DFT results

formula & symmetry & method & result \\
\hline
Au2CuGa & Fm-3m, No. 225 & r2SCAN meta-GGA & C11 145 GPa; C12 142 GPa; C44 47.1 GPa \\
cubic Sr2CaWO6 & - & r2SCAN meta-GGA & C11 274 GPa; C12 56.2 GPa; C44 32.9 GPa \\
Ti4NbIn5 & P4/mmm, No. 123 & r2SCAN meta-GGA & C11 193 GPa; C12 42.8 GPa; C13 69.0 GPa; C33 150 GPa; C44 83.9 GPa; C66 36.6 GPa \\
Mg2Co5B4 & Fmmm, No. 69 & r2SCAN meta-GGA & C11 358 GPa; C12 89.6 GPa; C13 98.6 GPa; C22 258 GPa; C23 147 GPa; C33 380 GPa \\